First-principles data

Within PET-OMAD-S (machine-learned potential), Cs2CaCd2Se4 [C2/m] (-3% biaxial strain in the (010) plane, other dimensions held) is found to have a strain energy per atom of 10.49 meV/atom and an average in-plane stress (σxx + σyy)/2 (tensile > 0) of -1.962 GPa.

Within r²SCAN, tetragonal PoGa2S4 [I4/m] (+3.6% biaxial strain parallel to (001), zero out-of-plane strain) is found to have a strain energy per atom of 7.117 meV/atom and an average in-plane stress (σxx + σyy)/2 (tensile > 0) of 1.161 GPa.

rhombohedral GeSc2Te4 [R-3m] ((0001) plane strained biaxially by +1%) was studied in LDA, where its strain energy per atom equals 1.596 meV/atom and its average in-plane stress (σxx + σyy)/2 (tensile > 0) equals 0.908 GPa.

monoclinic SnSi2Ge3 [Cm] ((001) plane strained biaxially by +1%) was studied in r²SCAN, where its strain energy per atom equals 2.209 meV/atom and its average in-plane stress (σxx + σyy)/2 (tensile > 0) equals 1.478 GPa.

Within Stillinger-Weber (force field), ZnSe (+2% biaxial strain parallel to (110), zero out-of-plane strain) is found to have a strain energy per atom of 8.346 meV/atom and an average in-plane stress (σxx + σyy)/2 (tensile > 0) of 2.938 GPa.

Within PET-OMAD-S (machine-learned potential), orthorhombic RuN2 [Pnnm] (+4.5% strain along [001], no Poisson relaxation) is found to have a strain energy per atom of 20.44 meV/atom and a uniaxial normal stress (compression negative) of 15.45 GPa.

Within PET-OMat-S (machine-learned potential), tetragonal AgKC2 [P4/mmm] ((110) plane strained biaxially by -1.5%) is found to have a strain energy per atom of 5.665 meV/atom and an average in-plane stress (σxx + σyy)/2 (tensile > 0) of -2.551 GPa.

Within PET-MAD-S 1.6 (machine-learned potential), monoclinic HgCdS2 [C2] (+2.4% biaxial strain parallel to (010), zero out-of-plane strain) is found to have a strain energy per atom of 7.236 meV/atom and an average in-plane stress (σxx + σyy)/2 (tensile > 0) of 1.955 GPa.

Within MACE-MPA-0 (machine-learned potential), orthorhombic GeSi7 [Pmm2] (+1% axial strain in the [001] direction) is found to have a strain energy per atom of 0.541 meV/atom and a uniaxial normal stress (compression negative) of 0.844 GPa.

Within r²SCAN, In3GaN4 [I-42m] (+1% biaxial strain in the (001) plane) is found to have a strain energy per atom of 1.319 meV/atom and an average in-plane stress (σxx + σyy)/2 (tensile > 0) of 1.547 GPa.

Within r²SCAN, alpha-cristobalite SiO2 [P41212] (+1% axial strain in the [001] direction) is found to have a strain energy per atom of 0.197 meV/atom and a uniaxial normal stress (compression negative) of 0.429 GPa.

Within vdW-DF2, trigonal LuY2LaO6 [P3m1] ((0001) plane strained biaxially by -1%) (remark: doubtful: the cell isn't fully relaxed) is found to have a strain energy per atom of 2.436 meV/atom and an average in-plane stress (σxx + σyy)/2 (tensile > 0) of -2.501 GPa.